First-principles data

At the r²SCAN level, ScAuGa5 (P4/mmm) shows a shear modulus of 18.8 GPa, a Young's modulus of 52.6 GPa, a Poisson ratio of 0.40, a density of 7.75 g/cm³, a hydrostatic bulk modulus of 84.1 GPa and a universal anisotropy index of 1.2.